Calculated properties

Compound, Space group, Method, Result
orthorhombic NaCuHfTe2S, Cmcm, r2SCAN meta-GGA, quadrupole coupling size (Cu) 13.9 MHz; highest NQR line (Cu) 7.74 MHz; field gradient Vzz (Hf) -6.73 ×10²¹ V/m²; field gradient's asymmetry (Hf) 0.07; quadrupole coupling size (Hf) 549 MHz; highest NQR line (Hf) 118 MHz
Rb2TcI2Cl4, I4/mmm, r²SCAN+rVV10, quadrupole coupling size (Tc) 12.8 MHz; highest NQR line (Tc) 2.13 MHz; field gradient Vzz (I) 48.4 ×10²¹ V/m²; field gradient's asymmetry (I) 0.00; quadrupole coupling size (I) 805 MHz; highest NQR line (I) 242 MHz
orthorhombic SrPdSi2, Cmcm, r2SCAN meta-GGA, quadrupole coupling size (Pd) 69.7 MHz; highest NQR line (Pd) 19.3 MHz
Fr4ZnBi2, C2221, r²SCAN+rVV10, quadrupole coupling size (Bi) 270 MHz; highest NQR line (Bi) 44.3 MHz
tetragonal Zr2Ru5GaB2, P4/mbm, r2SCAN meta-GGA, quadrupole coupling size (Ga) 14.3 MHz; highest NQR line (Ga) 7.13 MHz; field gradient Vzz (B) 0.15 ×10²¹ V/m²; field gradient's asymmetry (B) 0.49; quadrupole coupling size (B) 0.143 MHz; highest NQR line (B) 0.074 MHz
orthorhombic barium phosphinate, Ccce, r²SCAN+rVV10, quadrupole coupling size (H) 0.115 MHz; highest NQR line (H) 0.087 MHz; field gradient Vzz (P) -0.65 ×10²¹ V/m²; field gradient's asymmetry (P) 0.20; field gradient Vzz (O) 7.76 ×10²¹ V/m²; field gradient's asymmetry (O) 0.07
monoclinic K2Li2US4, C2/m, r2SCAN meta-GGA, quadrupole coupling size (Li) 0.036 MHz; highest NQR line (Li) 0.018 MHz
wurtzite-stannite copper zinc silicon selenide, -, r2SCAN meta-GGA, quadrupole coupling size (Zn) 3.61 MHz; highest NQR line (Zn) 1.00 MHz; field gradient Vzz (Si) 0.34 ×10²¹ V/m²; field gradient's asymmetry (Si) 0.06